Computed values

crystal; space group; case; theory; remark; result; expt.
ScZr3; P6_3/mmc, hexagonal; -; LDA; -; "density 6.09 g/cm3; energy relative to competing phases 3 meV/atom; DOS at EF 0.72 per eV per atom"; -
ordered AgTe0.5S1.5; Cc, monoclinic; -; HSE06; -; computed minimum direct energy gap 1.97 eV; -
Y3IrO6; R-3, rhombohedral; Mg(Ir); the study of a defect in DD-RSH-CAM (with r2SCAN's lattice and size correction); -; "EA − E_VBM of the defect (DD-RSH-CAM) 1.40 eV; depth of the deepest CTL from the closest band edge (DD-RSH-CAM functional) 1.40 eV"; -
CoAl4; Cmmm, orthorhombic; (0 1 0)-oriented surface, ISPIN = 1; r²SCAN; -; surface energy γ 1.30 J m⁻²; -
In2SnTe; I-42d, tetragonal; -; r2SCAN+rVV10; -; lowest antisite pair formation energy 0.52 eV; -
strontianite (SrCO3); Pnma; (210) surface; r²SCAN; -; surface energy γ 0.55 J m⁻²; -
MgSn2O3; Pnma, orthorhombic; -; r²SCAN; -; "density 5.47 g/cm3; energy relative to competing phases 98 meV/atom; E_coh 4.60 eV/atom"; -
Ca3V2O7; Cmc2_1, orthorhombic; -; r²SCAN; -; formation energy from the elements -3.05 eV/atom; -
Sc2ZrO; Cmmm, orthorhombic; (1 0 0)-oriented surface; RPBE; -; H adsorption energy (RPBE) -1.02 eV; -
ZrIrSi; Pnma; (201) surface; r²SCAN; -; work function 4.02 eV; -
Ag3BiSe2S2; C2; -; r2SCAN+rVV10; -; atomic volume 24.9 Å³ per atom; -
Y2MgGa2; P4/mbm; -; r²SCAN; -; K0 67 GPa; -
FeCoSi; Pnma; -; r²SCAN; -; "signed spin polarisation of the current (majority +, minority −) 67 %; lowest intraband plasma frequency over all polarization directions 4.41 eV; ħω_p (largest principal component) 5.02 eV; ρ × λ 10.9 10⁻¹⁶ Ω m²; ρλ along the best axis 10.4 10⁻¹⁶ Ω m²; (ρλ)_max (worst axis) 11.6 10⁻¹⁶ Ω m²"; -
rubidium hexafluorogermanate; P-3m1, trigonal; -; r²SCAN; -; "shear modulus μ 15 GPa; Young's modulus of elasticity 40 GPa"; -
Er2FeGa8; P4/mmm, tetragonal; (1 1 2)-oriented surface; r²SCAN; -; surface energy γ 1.16 J m⁻²; -
tetragonal dimolybdenum nitride; -; -; r²SCAN; -; K0 319 GPa; Mo2N (phase not stated): bulk modulus = 301 GPa
MgAg3Al; P2_1/c, monoclinic; -; r²SCAN; -; computed Eg 0.00 eV; -
ZrTaSe4; P2/m; -; r²SCAN; -; atomic volume 24.8 Å³ per atom; -
sillenite-type bismuth silicon oxide; -; (1 1 0)-oriented surface, on: anion; r²SCAN; -; ΔE_ads (CH3, anion site) 1.02 eV; -
Y5Si4; P4_12_12, tetragonal; (1 1 1)-oriented surface; r²SCAN; -; surface energy γ 1.29 J m⁻²; -
CaMg11Al; C2/m; (11-1) surface; r²SCAN; -; surface energy γ 0.75 J m⁻²; -
Ta2NiGa3; P63/mmc; -; r²SCAN; -; "density 12.13 g/cm3; E_coh 5.24 eV/atom; DOS at EF 0.324 per eV per atom"; -
LiTi4O8; Cm, monoclinic; -; r²SCAN; the magnetic order is undecided; magnetization M 0.08 μ_B/atom; -
Fe5Ir3; Cmmm; neutral Fe vacancy; r²SCAN; -; ΔM_tot per vacancy -2.25 Bohr magnetons; -